{"formula": "Ni2TiSiO6", "sg": "Pm, monoclinic", "xc": "r2SCAN+U", "volume [Å³/atom]": 10}
{"formula": "Ca8FeBi3ON2", "sg": "P4/mmm, tetragonal", "xc": "r2SCAN+rVV10", "volume [Å³/atom]": 22}